| Formula | Symmetry | Functional | Calculated bandgap energy [eV] |
|---|---|---|---|
| EuZr(AsO$_{4}$)$_{2}$ | C2/m, no. 12 | HSE | 1.58 |